Calculated properties

At the r2SCAN on r2SCAN+rVV10 geometries level, a free-standing (010) film of 6 cation layers cut from polar orthorhombic (Pca21) ZrO2 (polar axis c, 2×1 cell, bare, doped with 1 Al for Zr and 1 interstitial H per 54 Å² cell, dopants in the second cation layer) (remark: not checked against measurements) shows an Al solution energy with α-Al2O3 and H2O as reactants and monoclinic ZrO2 as product of -0.384 eV per Al and a dopant-induced shift in the vacuum-level step ΔE_vac (dopant side minus far side) of -0.17 eV.
According to LDA on r2SCAN+rVV10 geometries, an unsupported 6-cation-layer (111) slab cleaved from ferroelectric o-HfO2 (Pca21) (polar c axis, 1×2 cell, 2 OH⁻ on the P+ face and 2 H⁺ on the P− face, 2 Al_Hf + 1 V_O per 90 Å² cell, Al in the outermost cation layer of the P+ face) (remark: not checked against measurements; includes a lasting rearrangement of the host) has an Al solution energy referenced to α-Al2O3 and m-HfO2 of 0.438 eV per Al.